Calculated properties

Crystal & System & Theory & Remark & ⁷⁵As nuclear quadrupole coupling constant [MHz] & net unpaired spin inside the atomic Voronoi polyhedron [electrons] \\
\hline
gallium arsenide & V_{Ga}-Si_{Ga} pair, charge 0, spin 1, about C1 symmetry, nucleus: As with 3 Ga at 2.45 to 2.46 Å, with the most spin & r2SCAN on HSE06 geometries & the ground state is unsure & 78.1 & 0.497 \\